1. reaction cyclo[C(CH(CH3)2)CHCH2C(CH3)CHCH]* → cymene* + H* on Ru(10-15), cymene: p-cymene: rev-vdW-DF2 length of the breaking C-H bond in the transition state 1.26 angstrom, magnitude of the TS imaginary frequency with the slab atoms held fixed 132 cm⁻¹, q_Bader(ads) at the TS -0.22 e, ZPE correction to the forward barrier -0.10 eV
2. reaction Mo((CH3)3CN)2(N(CH3)2)2* → Mo(CH3C(CH2)(CH3)N)((CH3)3CN)(N(CH3)2)2* + H* on Mo(110) precovered with 1.1 (CH3)3CN per nm², lateral cell area: 1.75 nm²: rev-vdW-DF2 length of the breaking C-H bond in the transition state 1.57 angstrom, magnitude of the TS imaginary frequency with the slab atoms held fixed 1109 cm⁻¹, q_Bader(ads) at the TS -1.96 e, ZPE correction to the forward barrier -0.18 eV
3. dissociation of adsorbed CCHCH2CCCH2CH2CO into adsorbed CCHCHCCCH2CH2CO and H on Ir(211): rev-vdW-DF2 length of the breaking C-H bond in the transition state 1.46 angstrom, magnitude of the TS imaginary frequency with the slab atoms held fixed 705 cm⁻¹, q_Bader(ads) at the TS -1.03 e, ZPE correction to the forward barrier -0.18 eV
4. reaction Rh(CH2CHCHCH2)(Cp)* + O* → Rh(CH2CHCCH2)(Cp)* + OH* on Rh(111): rev-vdW-DF2 length of the breaking C-H bond in the transition state 1.36 angstrom, transition-state H–O distance for the bond being formed 1.31 angstrom, magnitude of the TS imaginary frequency with the slab atoms held fixed 1461 cm⁻¹, q_Bader(ads) at the TS -0.66 e, ZPE correction to the forward barrier -0.19 eV